| crystal | symmetry | system | theory | remark | result |
|---|---|---|---|---|---|
| Sn3ZnO4 (tin zinc oxide) | - | atomically thin sheet | DFT (PBE) | - | hole conductivity effective mass (directional harmonic mean) 4.085 m_e |
| rutile SnO2 | P4_2/mnm, No. 136 | shear strain of +1.12% between the [100] and [001] directions | DFT (PBEsol) | - | hole conductivity effective mass (directional harmonic mean) 1.387 m_e; energy difference ΔE with respect to the unstrained lattice 0.435 meV/atom; τ 0.998 GPa |
| Cu1 Lu3 S3 Te2 | P-62m, No. 189 | (10-10) in-plane biaxial strain of -3% | PBEsol+D3 | - | hole conductivity effective mass (directional harmonic mean) 0.534 m_e |
| NaCl-type RbH | - | -3% (001) biaxial strain, out-of-plane dimension fixed | DFT (PBEsol) | - | hole conductivity effective mass (directional harmonic mean) 0.732 m_e; energy difference ΔE with respect to the unstrained lattice 7.143 meV/atom; average in-plane stress (tensile positive) -1.225 GPa |
| TaVNb2O10 (tantalum vanadium niobium oxide) | Cm, No. 8 | - | vdW-DF-cx | doubtful: the cells may differ in a second way, such as a distortion that only some of them made, so their differences needn't come from the stated change | hole conductivity effective mass (directional harmonic mean) 2.494 m_e |
| ordered In0.625Ga0.375S | C2, No. 5 | - | DFT (PBE) | - | hole conductivity effective mass (directional harmonic mean) 0.359 m_e |
| ordered AlP0.5As0.5 | R3m, No. 160 | - | DFT-LDA | - | hole conductivity effective mass (directional harmonic mean) 0.282 m_e; arithmetic mean of the Voigt and Reuss shear moduli 45.91 GPa; Hill-averaged Young's modulus 115.9 GPa; c11 151.3 GPa; c12 50.85 GPa |
| ordered W0.25Mo0.75O3 | Pm, No. 6 | - | rVV10 | - | hole conductivity effective mass (directional harmonic mean) 1.795 m_e; arithmetic mean of the Voigt and Reuss shear moduli 45.96 GPa; Hill-averaged Young's modulus 110.1 GPa |
| Al1 Ge1 O8 Si1 Ta1 | I-4m2, No. 119 | - | DFT-LDA | doubtful | hole conductivity effective mass (directional harmonic mean) 1.396 m_e |
| CdZn3S2Te2 | P-4m2 | +1.6% biaxial strain in the (001) plane | DFT (PBE) | - | hole conductivity effective mass (directional harmonic mean) 0.220 m_e; energy difference ΔE with respect to the unstrained lattice 2.146 meV/atom; average in-plane stress (tensile positive) 0.979 GPa |
| paraelectric LiNbO3 | R-3c, No. 167 | - | DFT (PBEsol) | - | hole conductivity effective mass (directional harmonic mean) 1.797 m_e |
| AlTaO4 | Cmc21 | +6.75% shear strain between [001] and [010] | DFT (PBEsol) | doubtful | hole conductivity effective mass (directional harmonic mean) 1.322 m_e |
| CdSn3O4 | - | sheet, +1% uniaxial strain in its plane, at right angles to a shortest lattice vector | DFT (PBEsol) | doubtful | hole conductivity effective mass (directional harmonic mean) 3.697 m_e |
| PbTi2SnO6 (lead titanium tin oxide) | P4/mmm, No. 123 | - | DFT (PBEsol) | - | hole conductivity effective mass (directional harmonic mean) 0.403 m_e |
| Mo1 S4 Se4 W3 | P3m1, No. 156 | uniaxial strain ε = -1.2% along [1-100] | GFN1-xTB (tight binding) | doubtful | hole conductivity effective mass (directional harmonic mean) 1.862 m_e |
| GaB2N2P | P3m1 | - | GLLB-SC | - | hole conductivity effective mass (directional harmonic mean) 0.388 m_e |
| Cd1 Pb1 S1 Se1 | P3m1, No. 156 | +1% strain along [11-20], no Poisson relaxation | SCAN | - | hole conductivity effective mass (directional harmonic mean) 0.512 m_e |
| Ge1 O4 Te1 | Cmmm, No. 65 | - | mBJ | - | hole conductivity effective mass (directional harmonic mean) 0.648 m_e |
| Sr2SnTiO6 | Pmm2 | - | r2SCAN meta-GGA | doubtful | hole conductivity effective mass (directional harmonic mean) 1.131 m_e |
| Pb2ZrTiO6 | Amm2 | -1% uniaxial strain along [100] | DFT (PBEsol) | doubtful | hole conductivity effective mass (directional harmonic mean) 0.552 m_e |
| Hf3 S1 Se5 | - | atomically thin sheet | DFT (PBE) | - | hole conductivity effective mass (directional harmonic mean) 0.196 m_e |
| Ge1 Hf1 O4 | Cmmm, No. 65 | - | DFT (PBEsol) | - | hole conductivity effective mass (directional harmonic mean) 1.650 m_e |
| Al2O3 (aluminum oxide) | Pnnm, No. 58 | pressure: 4 GPa | DFT (PBE) | doubtful | hole conductivity effective mass (directional harmonic mean) 2.316 m_e |
| 1T-HfSe2 | P-3m1, No. 164 | - | DFT (PBE) | doubtful: the gap is so narrow that the bands may be inverted | hole conductivity effective mass (directional harmonic mean) 0.367 m_e |